Au3GaSbBi in P21/m / DFT-PBEsol / mean bond length between the Ga site and its 5 nearest neighbours 2.637 Å
monoclinic Ga2Ge2O7 in C2/c, no. 15 / DFT (r2SCAN) / mean bond length between the Ga site and its 5 nearest neighbours 1.924 Å